Calculated properties

## monoclinic HfTi5C3 (C2/m, no. 12), neutral V(Ti) (site 3 of 4), 36-atom cell, μi = μi(pure element)
DFT (PBEsol) results
E_form: 5.20 eV

## AlSCl, neutral Cl(S) in a sheet, 36-atom cell, μi = μi(pure element)
mBEEF results
remark: doubtful: it includes the strain energy of another functional's geometry
E_form: 2.76 eV

## trigonal Sc3AgAl3Ge2 (P31m, no. 157), neutral Al(Sc), 27-atom cell, μi = μi(pure element)
r2SCAN meta-GGA results
E_form: 2.39 eV

## trigonal Ag2CuAl9 (P-3, no. 147), neutral Cu(Ag), 36-atom cell, μi = μi(pure element)
PET-OMat-S (machine-learned potential) results
E_form: -0.25 eV

## triclinic LaNiCu11 (P-1, no. 2), neutral V(Cu) (next to 8 Cu and 2 Ni), 26-atom cell, μi = μi(pure element)
SevenNet-0 (machine-learned potential) results
E_form: 0.94 eV

## trigonal Si3C (P-3m1, no. 164), neutral V(Si) (next to 4 Si), Si-rich case, periodic cell with 32 atoms
DFT (PBEsol) results
remark: doubtful
E_form: 0.00 eV

## Mg3MnN3 (P3), neutral Mn vacancy, 42-atom cell, from the pure elements
HSE06 hybrid DFT results
remark: doubtful: it includes the strain energy of another functional's geometry
E_form: 5.01 eV

## orthorhombic Ti3NTe (Cmcm, no. 63), neutral H(i), 30-atom cell, μi = μi(pure element)
optPBE-vdW results
remark: doubtful: it includes the strain energy of another functional's geometry
E_form: -0.29 eV

## layered LiRhO2, neutral V(Rh), 28-atom cell, μi = μi(pure element)
SevenNet-l3i5 (machine-learned potential) results
E_form: 0.49 eV

## rhombohedral TaS2H (R3m, no. 160), neutral V(S) (site 2 of 2), 28-atom cell, μi = μi(pure element)
MACE-MPA-0+D3(BJ) (machine-learned potential) results
E_form: 2.64 eV

## tetragonal Cd2HgS2Se (I-4m2, no. 119), neutral Hg(Cd), 30-atom cell, μi = μi(pure element)
HSE06 hybrid DFT results
remark: doubtful: it includes the strain energy of another functional's geometry
E_form: 0.99 eV

## hexagonal WMo3S4Se4 (P-6m2, no. 187), neutral V(Se) (next to 3 Mo), 36-atom cell, μi = μi(pure element)
rev-vdW-DF2 results
E_form: 2.72 eV

## Ga7P3As2Sb2 (P1), neutral Sb vacancy (site 2 of 2), 28-atom cell, from the pure elements
DFT-LDA results
remark: doubtful: it includes the strain energy of another functional's geometry
E_form: 2.73 eV

## tetragonal IrNiSi (P4/nmm, no. 129), neutral V(Ir), 24-atom cell, μi = μi(pure element)
DFT (PBEsol) results
E_form: 0.57 eV

## cubic Ni3In7 (Im-3m, no. 229), neutral In(i), Ni-rich case, periodic cell with 40 atoms
r2SCAN+rVV10 results
E_form: 2.21 eV

## W4Mo2C3 (Cm), neutral Mo-on-W antisite (site 3 of 3), 27-atom cell, from the pure elements
r2SCAN meta-GGA results
E_form: -0.17 eV

## tetragonal TiNbGa6 (P4/mmm, no. 123), neutral Ti(Ga) (next to 8 Ga and 4 Ti), 32-atom cell, μi = μi(pure element)
TM results
remark: doubtful: it includes the strain energy of another functional's geometry
E_form: 0.40 eV

## rhombohedral In6Al7 (R-3m, no. 166), neutral V(Al) (12-fold site), Al-rich case, periodic cell with 26 atoms
optB86b-vdW results
remark: doubtful: it includes the strain energy of another functional's geometry
E_form: 0.15 eV

## cubic SrPd4Ag (F-43m, no. 216), neutral V(Pd), 24-atom cell, μi = μi(pure element)
DFT (PBEsol) results
E_form: 1.50 eV

## ZrAuGe2 (P4/mmm), neutral Zr vacancy, 32-atom cell, from the pure elements
SG4 results
remark: doubtful: it includes the strain energy of another functional's geometry
E_form: 2.78 eV

## trigonal BeCdSSe (P3m1, no. 156), neutral Be(Cd), 36-atom cell, μi = μi(pure element)
PET-OMat-S (machine-learned potential) results
E_form: -0.84 eV

## monoclinic ordered AlAs0.875Sb0.125 (Cm, no. 8), neutral Al(i), 48-atom cell, μi = μi(pure element)
HSE06 hybrid DFT results
remark: doubtful: it includes the strain energy of another functional's geometry
E_form: 3.53 eV

## orthorhombic Ir5Co3 (Cmmm, no. 65), neutral V(Co) (next to 2 Co and 10 Ir), Ir-rich case, periodic cell with 32 atoms
MS1 results
remark: doubtful: it includes the strain energy of another functional's geometry
E_form: 2.48 eV

## monoclinic ordered Sn0.2Si0.8C (Cm, no. 8), neutral V(C) (site 3 of 5), 30-atom cell, μi = μi(pure element)
MACE-MPA-0 (machine-learned potential) results
E_form: 1.12 eV